Simulation summary

Ag2HgGeTe2S2 (space group C2), mobile electrons by HSE06 with spin–orbit coupling => S at carrier concentration 1e+18 cm⁻³ and T = 600 K -324 uV/K, S at carrier concentration 1e+19 cm⁻³ and T = 600 K -150 uV/K, S at carrier concentration 1e+20 cm⁻³ and T = 600 K -83 uV/K
potassium lanthanum sulfide (KLaS2) (space group R-3m), mobile electrons by r²SCAN with spin–orbit coupling => largest ratio of power factor to scattering time at 300 K 12 ×10¹⁰ W/(m K² s), largest ratio of power factor to scattering time at 600 K 33 ×10¹⁰ W/(m K² s), largest ratio of power factor to scattering time at 900 K 54 ×10¹⁰ W/(m K² s)
SrCaSb (space group I4/mmm), at 600 K by r²SCAN+rVV10 => lattice contribution to the thermal conductivity 2.1 W m-1 K-1, isotopically pure lattice thermal conductivity 2.1 W m-1 K-1, lattice thermal conductivity at a grain size of 100 nm 1.7 W m-1 K-1, lattice thermal diffusivity 1.7 mm²/s, constant-volume heat capacity 1.21 MJ/(m³ K), anharmonic phonon line width in % of frequency (heat-capacity-weighted average) 3.0
ordered In0.5Al0.5N (space group Pmc21), mobile electrons by HSE06 with spin–orbit coupling => S at carrier concentration 1e+18 cm⁻³ and T = 300 K -300 uV/K, S at carrier concentration 1e+19 cm⁻³ and T = 300 K -126 uV/K, S at carrier concentration 1e+20 cm⁻³ and T = 300 K -33 uV/K